DFT results

With r2SCAN, we obtain for triclinic LaTaO6Te (P-1, #2) a volume of 14.5 Å³/atom.
With r2SCAN, we obtain for orthorhombic Hf3CAs (Cmcm, #63) a volume of 16.5 Å³/atom.
With r2SCAN+rVV10, we obtain for monoclinic TaSrRbS4 (P21/m, #11) a volume of 29.3 Å³/atom.
With r2SCAN+rVV10, we obtain for trigonal CaAg2Cs3Cl9 (P-3m1, #164) a volume of 28.0 Å³/atom.